* amorphous In-Ga oxide (In:Ga = 1:5), O atom (bonded to 2 In and 1 Ga; 3.92 Å from the defect) at an O vacancy (charge +2; the missing O was bonded to 2 In and 2 Ga; nearest metals Ga at 1.7 Å, Ga at 2.2 Å, In at 2.5 Å, In at 2.9 Å and Ga at 3.1 Å): r2SCAN (remark: not checked against measurements; a learned potential made the glass; includes a lasting rearrangement of the glass; without the cell's charged background, about 0.2 eV higher per unit of positive charge; with the core hole its sign may differ) initial-state O 1s core-level binding energy shift relative to the O average in the defect-free film 0.10 eV, O 1s binding energy shift in the initial-state approximation, relative to the same atom without the defect 0.18 eV